DFT results

With HSE06, we obtain for Zn(H<sub>2</sub>PO<sub>2</sub>)<sub>2</sub>·H<sub>2</sub>O (P2<sub>1</sub>/c, #14) a calculated band gap of 6.8 eV.
Calculations on cubic DyPt4In (F-43m) with r2SCAN (remark: 4f levels left out) yield a calculated band gap of 0.0 eV.
Calculations on C7HClKNO4 (P21/c) with r2SCAN+rVV10 yield a number of 2p electrons per nitrogen atom in filled states of 3.6, an occupied N 2p band centre relative to the VBM of -3.45 eV, a number of 1s electrons per hydrogen atom in filled states of 0.3, an occupied H 1s band centre relative to the VBM of -8.71 eV, a number of 3p electrons per chlorine atom in filled states of 5.0 and an occupied Cl 3p band centre relative to the VBM of -3.35 eV.
Calculations on HfAgIn<sub>2</sub> (P4/mmm, #123) with r2SCAN (remark: metallic, and in good metals electrons carry most of the heat) yield a ratio of bulk to shear moduli (K/G) of 2.12, a longitudinal sound velocity v<sub>L</sub> of 3.95 km/s, a speed of sound (transverse waves) of 2.12 km/s, an average speed of sound of 2.37 km/s, a T<sub>D</sub> of 258 K and a minimum lattice contribution to the thermal conductivity of 0.61 W m-1 K-1.
With r2SCAN+U+rVV10, we obtain for RbCo<sub>2</sub>MnBr<sub>8</sub> (R-3, #148) a nearest-neighbour Co–Br distance of 2.36 Å, a nearest-neighbour Mn–Br distance of 2.62 Å and a nearest-neighbour Rb–Br distance of 3.77 Å.
Calculations on La<sub>2</sub>Pd<sub>4</sub>CuSb<sub>3</sub> (P-4m2, #115) with r2SCAN yield a ρ of 8.67 g/cc.
Calculations on K<sub>2</sub>YbHgF<sub>6</sub> (C2, #5) with HSE06 yield a calculated band gap of 0.9 eV.
Calculations on Na<sub>3</sub>SmBr<sub>6</sub> (R-3, #148) with r2SCAN+rVV10 shifted to the HSE06 gap yield a static refractive index n(0) of 1.75, a clamped-ion dielectric permittivity ε(∞) of 3.05, a n(589 nm) of 1.78, an optical anisotropy Δn in the long-wavelength limit of 0.021, a 589 nm birefringence of 0.023 and an Abbe number (ν<sub>d</sub>) of 30.
With r2SCAN, we obtain for LiNdGe (P-62m, #189) a stiffness matrix element C<sub>11</sub> of 98.3 GPa, a stiffness matrix element C<sub>12</sub> of 31.1 GPa, a stiffness matrix element C<sub>13</sub> of 36.1 GPa, a stiffness matrix element C<sub>33</sub> of 125 GPa and a stiffness matrix element C<sub>44</sub> of 54.5 GPa.
With r2SCAN, we obtain for Ga<sub>3</sub>Bi (P6<sub>3</sub>/mmc, #194) a calculated SOC-corrected band gap of 0.00 eV.
Calculations on LaPt<sub>2</sub>Sn (P6<sub>3</sub>/mmc, #194) with r2SCAN yield a mean net atomic charge of La from Bader analysis of 1.67 e, a mean net atomic charge of Pt from Bader analysis of -1.11 e and a mean net atomic charge of Sn from Bader analysis of 0.56 e.
Calculations on Nb<sub>4</sub>AlB (P4/mcc, #124) with r2SCAN yield an optical dielectric constant (real part, 633 nm) of 2.6 and an ε<sub>2</sub> at 633 nm of 31.
With r2SCAN, we obtain for Ta<sub>5</sub>Ga<sub>3</sub> (I4/mcm, #140) an ε<sub>2</sub> at 0.5 eV excluding the intraband (Drude) term of 56, an ε<sub>2</sub> at 0.75 eV excluding the intraband (Drude) term of 29, an ε<sub>2</sub> at 1 eV excluding the intraband (Drude) term of 23, an ε<sub>2</sub> at 1.25 eV excluding the intraband (Drude) term of 24, an ε<sub>2</sub> at 1.5 eV excluding the intraband (Drude) term of 26 and an ε<sub>2</sub> at 2 eV excluding the intraband (Drude) term of 18.
Calculations on Ti<sub>2</sub>Ta<sub>4</sub>Nb<sub>5</sub> (P-1, #2) with r2SCAN yield an optical dielectric constant (real part, 633 nm) of -4.7 and an ε<sub>2</sub> at 633 nm of 12.
Calculations on Rb2TlAg2Br7 (I4/mmm) with r2SCAN+rVV10 yield a bare Drude plasma energy of 2.42 eV, a minimum unscreened plasma energy over polarizations of 0.28 eV, a lowest plasmon energy of 1.58 eV, an optical transparency window width ΔE above the plasmon of 0.00 eV, a percentage of solar radiation absorbed by an opaque slab of 68 % and a T<sub>lum</sub> (film thickness 10 nm) of 92 %.
With r2SCAN, we obtain for Hf5VSi4 (P4/m) a bulk modulus of 151 GPa.